DFT results

CdAmTiSbO7 in Imma was studied in r2SCAN shifted to the HSE06 gap, where its zero-frequency electronic refractive index equals 2.10, its electronic dielectric constant equals 4.42, its optical constant n at 589 nm equals 2.18, its Δn (long-wavelength limit) equals 0.062, its 589 nm birefringence equals 0.108 and its direct-transition absorption onset at α = 1 × 10⁴ cm⁻¹ equals 2.73 eV.
K3VMo3O13·2H2O in C2/m was studied in HSE06, where its theoretical energy band gap equals 4.46 eV.
Ca3LaPt2 in Pmc2_1 was studied in r²SCAN, where its plasma frequency ωp equals 2.01 eV, its root mean square (RMS) electron velocity on the Fermi surface equals 2.40 ×10⁵ m/s, its ρ0 × λ equals 31.5 ×10⁻¹⁶ Ω m², its minimum plasma energy ħω_p equals 1.78 eV, its ωp,max equals 2.12 eV and its ρλ along the most favorable axis equals 27.3 ×10⁻¹⁶ Ω m².
Within r²SCAN, BaCaPt2Sn2 in P-3m1 is found to have a D(EF) of 0.70 per eV per atom.
Within r2SCAN+U, AgMnO2 in Cmcm is found to have an E above hull of 0.0 meV atom⁻¹ and a crystal density of 6.41 g/cm³.
Within r²SCAN, ErRh3Si2 in Imma is found to have an interband ε2 at 3 eV of 11 and an interband ε2 at 5 eV of 8.3.
Within HSE06, zirconium phosphite (Zr(HPO3)2) in P-3m1 is found to have a theoretical energy band gap of 6.05 eV.
B20 CoGe in P213 was studied in r²SCAN, where its plasma frequency ωp equals 1.22 eV, its root mean square (RMS) electron velocity on the Fermi surface equals 1.68 ×10⁵ m/s and its ρ0 × λ equals 57.5 ×10⁻¹⁶ Ω m².